Computed values

crystal; system; method; remark; result
dissociative (e,2e) reaction of gas-phase AsH₂(CF₃) leading to atomic H and rearranged AsH(CF₃)⁺; -; ωB97M-V//ωB97X-D3(BJ); not checked against measurements; thermochemical threshold energy at 0 K 11.88 eV
amorphous indium-zinc oxide (1:1 In:Zn); "In atom (with a share of the trapped electrons; neighbours O at 2.10, 2.13, 2.19 and 2.21 Å; nearest metal Zn at 2.91 Å; 2.13 Å from the defect) at an O vacancy holding one H (charge -1; as H on metal; the missing O was bonded to 4 In; nearest metals In at 1.9 Å, In at 2.1 Å, In at 2.3 Å, In at 2.6 Å and Zn at 3.1 Å)"; LAK on r²SCAN geometries; "such values missed their lab check, which had only other elements; a learned potential made the glass; it may ionize in a larger cell; metals trap two of the electrons, and in HSE06 such forms are almost never as stable as charge +1"; "quadrupole coupling C_Q of ¹¹⁵In -56 MHz; field-gradient asymmetry η 0.07"
free-standing graphene sheet with one Br atom on it and a V_6 pore (one missing hexagon) whose 6 edge atoms are replaced by O; saddle-point configuration for penetration; r²SCAN+rVV10; -; net spin moment 0.91 μB
gaseous FeI2(CO)3; name: tricarbonyldiiodoiron; B2GP-PLYP-D3(BJ)//ωB97X-D3(BJ); "not checked against measurements; the double hybrid and the other functionals disagree; probably a little low, as the bonds to iodine come out too short"; anion vertical detachment energy 4.45 eV
chlorine-covered silicon (001)-2×1 surface with a single subsurface carbon atom immediately under the reacting site; reaction SiCl2(g) + Cl* → SiCl3* (insertion in a surface bond) at a surface Si atom, surface supercell of 2.36 nm²; transition-state theory on HSE06-D3(BJ)//r²SCAN+rVV10; not checked against measurements; "log10 of the rate constant of crossing the barrier in s⁻¹ (from the adsorbed state, 800 °C) 10.2; log10 of the rate constant of crossing the barrier in s⁻¹ (from the adsorbed state, 1000 °C) 10.4"
the aqueous cleavage of the Si-C bond of SiF-CH2 at a corner of the cage Si4(CH2)6, whose other corners bear H (a cluster model of SiC) by acid hydrolysis with H3O⁺; 3 further explicit waters, etchant at 1 mol/L, direct path with no adduct; B3LYP-D4/C-PCM; "this method missed its lab check; probably too high, as the hydronium must stay beside the bond"; Gibbs energy rise at 25 °C (between the two points that set ωB97M-V's barrier) 193.9 kJ/mol
amorphous SiO2 with 4.1 OH per nm²; "reaction [C4H10O3P]* + Ru(tmm)(CO)3 → [C4H10O3P]Ru(tmm)(CO)2* + CO (Ru(tmm)(CO)3 = tricarbonyl(trimethylenemethane)ruthenium) at a full inhibitor layer of butylphosphonic acid (bound by BuPO3H2 + OH* → PC4H10O3* + H2O; 3.4 per nm²), less one molecule per cell,, 1.45 nm² cell"; HSE06-D3(BJ)//r²SCAN+rVV10; "not checked against measurements; an unconfirmed saddle; one patch of a glass that a learned potential made; the slab has a lower form"; "transition-state energy (relative to the separated reactants) 1.03 eV; activation barrier (from the adsorbed state) 1.74 eV"
CaTiO₃ in the perovskite structure with 6 La and 6 Al substituting for Ca and Ti, respectively, per 8 f.u.; one quasi-random cell, stress-free, space group Amm2, pseudocubic axes a ≤ b ≤ c, single domain at 0 K and fixed strain; r²SCAN+rVV10 with PBEsol's Born charges and ε∞; "this method missed its lab check; r2SCAN+rVV10 overestimates undoped CaTiO3's permittivity"; "lowest principal static permittivity 25.0; middle principal static permittivity 34.5; highest principal static permittivity 36.9"